{"compound": "Sn7Ge9", "space_group": "No. 156", "system": "neutral tin monovacancy (V_Sn) (site 7 of 7), Ge-rich environment, 48 atoms per supercell", "method": "TPSS", "remark": "doubtful: it includes the strain energy of another functional's geometry", "E_form [eV]": 1.30}